First-principles data

intermetallic RhPtAl₂ in P4/mmm, neutral vacant platinum site (Va_Pt), biaxially strained by -2.25% in the (001) plane, supercell of 32 atoms, pure-element chemical potentials by PET-OMat-S (machine-learned potential) => defect formation energy 1.19 eV
thallium indium nitride TlInN₂ in P3m1, neutral indium antisite on the thallium site (In_Tl) (site 2 of 2), vs. pure elements, 32 atoms/cell by PBE (remark: doubtful: it includes the strain energy of another functional's geometry) => defect formation energy -1.90 eV
WRuIr2O8 in Pmmm, neutral Ir vacancy (site 2 of 2), 24-atom cell, from the pure elements by PBE => defect formation energy 0.80 eV
ringwoodite (Mg₂SiO₄), neutral vacant oxygen site (Va_O), vs. pure elements, 56 atoms/cell by MACE-MPA-0+D3(BJ) (machine-learned potential) => defect formation energy 6.96 eV
TeO2 in P43212, neutral Te vacancy, 24-atom cell, O-rich by PBEsol => defect formation energy 2.01 eV
B1 P1 in P6̄m2, neutral oxygen in an interstitial position (Oᵢ), supercell of 36 atoms, under phosphorus-rich conditions by rev-vdW-DF2 => defect formation energy -1.34 eV
R8 Si in R-3, neutral Si vacancy (site 2 of 2), 32-atom cell, from the pure elements by MS2 (remark: doubtful: it includes the strain energy of another functional's geometry) => defect formation energy 3.77 eV
C1 O8 Si3 in C2, neutral hydrogen in an interstitial position (Hᵢ), vs. pure elements, 24 atoms/cell by PBE+D3(BJ) (remark: doubtful: it includes the strain energy of another functional's geometry) => defect formation energy 1.42 eV
B2 ZrRu, neutral zirconium antisite on the ruthenium site (Zr_Ru), supercell of 32 atoms, under zirconium-rich conditions by PBE => defect formation energy 1.06 eV
I1 La1 O1 in P4/nmm, neutral vacant iodine site (Va_I), vs. pure elements, 24 atoms/cell by PET-OMat-S+D3(BJ) (machine-learned potential) => defect formation energy 3.42 eV
B2 K3 Na3 S6 in P1̄, neutral vacant sulfur site (Va_S) (site 2 of 3), vs. pure elements, 28 atoms/cell by PET-OMat-S (machine-learned potential) => defect formation energy 3.78 eV
Al8C3Si3 in P-1, neutral Si vacancy (7-fold site), 28-atom cell, from the pure elements by PBEsol (remark: doubtful) => defect formation energy 0.20 eV
L12 TaCo₃ in Pm3̄m, neutral vacant tantalum site (Va_Ta), supercell of 32 atoms, under cobalt-rich conditions by PET-OMat-S (machine-learned potential) => defect formation energy 3.24 eV
copper gallium aluminum selenide Cu₂GaAlSe₄ in I4̄, neutral vacant copper site (Va_Cu) (site 1 of 2), vs. pure elements, 40 atoms/cell by PBEsol => defect formation energy 0.38 eV
laurionite-type HPbOBr, neutral vacant lead site (Va_Pb), vs. pure elements, 32 atoms/cell by r²SCAN => defect formation energy 4.95 eV
Ge1 N8 Si5 in R3̄m, neutral vacant silicon site (Va_Si) (4-fold site), vs. pure elements, 28 atoms/cell by r²SCAN (remark: doubtful: it includes the strain energy of another functional's geometry) => defect formation energy 10.30 eV